First-principles data

| crystal | space group | system | theory | remark | result |
|---|---|---|---|---|---|
| Bi on B's site beside a vacancy of N in free-standing monolayer h-BN | - | - | dielectric-dependent range-separated hybrid r²SCAN | the conduction band edge is a weakly bound state; such values missed their lab check | (0/1+) CTL below the CBM 4.82 eV; (1−/0) CTL below the CBM 2.65 eV |
| bare monoclinic ZrO$_2$($\bar{1}$11) substrate | - | ordered monolayer of the sulfonic acid C10H5F17O3S (R-SO3H → RSO3* + H*, R = 1H,1H,2H,2H-perfluorodecyl, H* on a surface anion), Γ = 2.25 molecules nm⁻², 1/cell | rev-vdW-DF2 | not checked against measurements | reaction energy per molecule relative to the uncoated surface and gas-phase molecules (negative = favorable) -3.56 eV; areal reaction energy ΔE/A (uncoated surface and gas as reference, ΔE < 0 favorable) -8.0 eV/nm² |
| InP | - | palladium atom occupying an indium lattice site, M$_{tot}$ = 2 μ_B at q = +1, M$_{tot}$ = 3 μ_B at q = 0 | DD-r²SCAN | the same atoms are lower as another defect; the spin is unsure; from an extrapolated curve; such barriers missed their lab check, and real ones can be far lower | ΔE$_b$ for electron capture, q = +1 (classical, from potential energy curves along the configuration coordinate) 2.10 eV; classical hole-capture energy barrier from the crossing of the configuration-coordinate curves, initial charge 0 0.02 eV |
| amorphous HfOF2 | - | ligand transfer F* + SiHCl(CH3)2 → Cl* + SiHF(CH3)2, which hands Cl to a top Hf atom (originally bonded to 6 F), 1.39 nm² cell | transition-state theory on rev-vdW-DF2//r²SCAN+rVV10 | r2SCAN+rVV10 missed its lab check on barriers; a higher saddle may lie on the way; one site of one small amorphous model; the barrier may be largely the molecule's release from another site | log10 of the reaction rate per free site (s⁻¹) from the gas at 1 Torr and 150 °C -2.8; log10 of the reaction rate per free site (s⁻¹) from the gas at 1 Torr and 250 °C -2.2; log10 of the reaction rate per free site (s⁻¹) from the gas at 1 Torr and 350 °C -1.8; log10 k (k in s⁻¹) at 150 °C, starting from the adsorbed state 1.4; log10 k (k in s⁻¹) at 250 °C, starting from the adsorbed state 3.4; log10 k (k in s⁻¹) at 350 °C, starting from the adsorbed state 4.8 |
| Si | - | barium substitutional, +1 charge state, spin 1/2, Ba relaxed off-center | r2SCAN meta-GGA | - | Ba displacement from the ideal lattice site 0.91 Å |
| Ge(110), with one H on each top Ge atom, after adsorbing 4.4 HCl per nm² | - | 1.36 nm² cell | r²SCAN+rVV10 | a rebuilt layer, which a real surface needn't reach; from a provisional projection | mean ICOHP for Cl-Ge pairs where the added Cl binds to 1 Ge -6.08 eV; average covalent bond order ICOBI between Cl and Ge for newly added Cl bonded to 1 Ge 0.85 |
| amorphous indium gallium oxide with an atomic In:Ga ratio of 1:2 | - | O atom (bonded to 3 Ga; 2.33 Å from the defect) at an O vacancy holding one H (charge -1; as H on metal; the missing O was bonded to 2 Ga; nearest metals Ga at 1.4 Å, Ga at 1.7 Å, Ga at 2.6 Å, In at 2.9 Å and In at 3.5 Å) | r2SCAN meta-GGA | not checked against measurements; a learned potential made the glass; metals trap two of the electrons, and in HSE06 such forms are almost never as stable as charge +1; without the cell's charged background, about 0.2 eV higher per unit of positive charge; with the core hole its sign may differ | initial-state oxygen 1s core-electron binding energy minus its mean value in the film without defects -0.20 eV; initial-state O 1s core-level binding energy shift relative to the same atom in the defect-free structure -0.01 eV |
| HfO$_2$ | Pca2$_1$ | zirconium–silicon defect pair (Zr$_{Hf}$–Si$_{Hf}$), charge -1, spin 1/2, about C1 symmetry, nucleus: Si with 3 O at 1.68 to 1.71 Å, part of the defect and with the most spin | PBEsol on HSE06 geometries | the electron may be partly the host's own; the isotropic part lacks core polarization | ²⁹Si isotropic hyperfine coupling constant -1630 MHz; A$_{dip}$(²⁹Si) (A∥ = A$_{iso}$ + 2A_dip) -51.6 MHz |
| reaction Rh(EtCp)(cod)* + O* → Rh(EtCp)* + cyclo[CH(O)CH2CH2CHCHCH2CH2CH]* on Rh(111) precovered with 7.6 O per nm² | - | 1.57 nm² cell, cod: 1,5-cyclooctadiene | rev-vdW-DF2 | this method missed its lab check on clean surfaces' barriers; includes a transfer of charge that depends on the cell, and is probably overstated; the layer has a lower arrangement that the search missed; the barrier may be too high, as the path starts above the reactants' lowest state; the layer rearranges into a higher form than its reference, and a lower one may exist; the search may have missed a lower arrangement of the layer; only an estimate, as no saddle converged | activation barrier with respect to the separately adsorbed reactants 2.42 eV |
| (2×2) reconstruction of clean GaAs(111)B | - | neutral Se atom on As's site, 1.66 nm² supercell | r²SCAN+rVV10 | this method missed its lab check; includes a rearrangement of the surface; its electronic state is in doubt | third-atomic-layer segregation energy referenced to the fifth atomic layer (negative if exothermic) -0.13 eV |
| tetragonal SrTiO$_3$ | - | silver atom occupying a titanium lattice site, charge -2, spin 1/2, about Ci symmetry, nucleus: O with 1 Ti at 1.76 Å, 1 Ag at 2.24 Å and 3 Sr at 2.50 to 3.01 Å, 2.24 Å from the atom with the most spin, mean of 2 alike | DD-PBE0 on HSE06 geometries | some of the distortion may be the host's own | ¹⁷O isotropic hyperfine coupling constant -3.51 MHz; ¹⁷O dipolar hyperfine coupling T (A∥ = a$_{iso}$ + 2T) -2.35 MHz; ¹⁷O quadrupole coupling constant -0.99 MHz; N↑ − N↓ in the atom's Voronoi cell 0.009 electrons |
| a free-standing (010) film of 6 cation layers cut from polar orthorhombic (Pca21) HfO2 | - | polar axis c, 2×1 cell, bare, doped with 1 Al for Hf and 1 interstitial H per 53 Å² cell, dopants in the outermost cation layer at the face with the higher vacuum level before doping | PBEsol on r²SCAN+rVV10 geometries | the same calculation in r2SCAN+rVV10 missed its lab check | ΔE$_{seg}$ vs. mid-slab site (< 0 if segregation is favored) -1.256 eV per Al |
| am-In$_2$O$_3$ | - | In atom (with a share of the trapped electrons; neighbours O at 2.07, 2.15 and 2.27 Å; nearest metal In at 2.75 Å; 3.99 Å from the defect) at interstitial H (charge -1; as a hydroxyl; nearest metals In at 2.6 Å, In at 2.7 Å, In at 2.7 Å, In at 2.9 Å and In at 2.9 Å) | r2SCAN meta-GGA | not checked against measurements; a learned potential made the glass; metals trap two of the electrons, and in HSE06 such forms are almost never as stable as charge +1; includes a lasting rearrangement of the glass; without the cell's charged background, about 0.2 eV higher per unit of positive charge; with the core hole its sign may differ | initial-state indium 1s core-electron binding energy minus its mean value in the film without defects 0.43 eV; initial-state In 1s core-level binding energy shift relative to the same atom in the defect-free structure 0.20 eV |
| (101) surface of α-cristobalite SiO$_2$ with 4.9 Q³ silanols/nm² | - | band of the Si-O stretch of OH bonded to Si (mixed with the bend of OH bonded to Si; motion of the slab's own bonds; the lower in wavenumber of 2 such; 2 modes per cell) at the reacting site after the step La-O-H* + HfCl4 → La-O-HfCl3* + HCl (earlier: LaCp3 binds at O-H and loses Cp as CpH, then H2O replaces the grafted group's Cp with OH, releasing CpH (twice)), 1.6 nm² surface cell | r²SCAN+rVV10 | such values missed their lab check in r2SCAN+rVV10; the product may have lower forms | harmonic vibrational frequency (intensity-weighted average) 910 cm^-1; harmonic wavenumber after deuteration (H → D) 907 cm^-1 |
| amorphous InGaZnO4 with 6.9 OH per nm² | - | band of the bend of OH bonded to Ga and In (the highest in wavenumber of 3 such; one mode per cell) at the reacting site before the step O-H* + O-SiH2(NEt2)* → (O)2SiH2* + HNEt2 (earlier: SiH2(NEt2)2 binds at O-H and loses NEt2 as HNEt2), 1.2 nm² cell | DFT (PBEsol) | not checked against measurements; one small patch, and a learned potential made the glass; rough, from few k-points | I$_{IR}$ per cell (in-plane, x + y) 36 km/mol |
| Mg3CdTe4 | P-43m | B on Te's site, an ordered alloy | r²SCAN+rVV10 with HSE06 band edges | such peaks were too low in GaN | PL band maximum ħω_max for radiative capture of a CBM electron in charge state 0 1.05 eV |